1. bixbyite scandium oxide, Ga atom occupying a Sc lattice site (Ga_{Sc}), Wyckoff site 8a, coordination number 6 with O ligands, mean distance 2.12 Å, optimal growth conditions for this dopant, elemental-referenced chemical potentials -3.57 eV (Ga) and -8.01 eV (Sc): r2SCAN with HSE06 band edges (remark: not checked against measurements) formation energy with Fermi level at valence band top (charge -1) 6.34 eV
2. Ta3N5 (space group Cmcm), interstitial Mo, with the pure elements as reservoirs: HSE06 hybrid DFT (remark: a lower state may be missing; a hybrid suits this metal reservoir poorly; not checked against measurements) formation energy with Fermi level at valence band top (charge 0) 1.59 eV
3. 3C-SiC (space group F-43m), Zn on C's site, with the pure elements as reservoirs: HSE06 hybrid DFT (remark: not checked against measurements) formation energy with Fermi level at valence band top (charge -1) 9.83 eV
4. beta-Ga2O3 (space group C2/m), interstitial Si, in the growth that favours it most, with chemical potentials relative to the elements of -2.33 eV for Si: r2SCAN with HSE06 band edges (remark: a lower state may be missing; an unsure finite-size correction; not checked against measurements) formation energy with Fermi level at valence band top (charge +4) -8.31 eV, formation energy with Fermi level in mid gap 0.08 eV